r²SCAN run on strontium magnesium gallium nitride SrMg₂Ga₂N₄ (P4/m, tetragonal), (120) face finished: IP = 3.02 eV
r²SCAN run on SrCu₂GeS₄ (0001) (P3₂21, trigonal) finished: IP = 3.69 eV
r²SCAN run on diaspore (AlO(OH)) (Pnma), (100) surface finished: IP = 6.89 eV
r2SCAN+rVV10 run on barium bismuth magnesium oxide Ba₃Bi₂MgO₉ (P-3m1, trigonal), (01-12) face finished: IP = 5.69 eV
r²SCAN run on TiSn7O16 (Immm), (010) surface finished: IP = 7.66 eV
r2SCAN+rVV10 run on corundum-type In₂O₃ (01-12) (R-3c, rhombohedral) finished: IP = 6.19 eV; vs experiment: In2O3 (Ia-3): ionisation energy 8.15 eV
r2SCAN+rVV10 run on potassium cadmium arsenide K₄CdAs₂ (R-3m, rhombohedral), (0001) face finished: IP = 2.68 eV
r²SCAN run on barium iron nitride Ba₃FeN₃ (P6₃/m, hexagonal), (0001) face finished: IP = 2.28 eV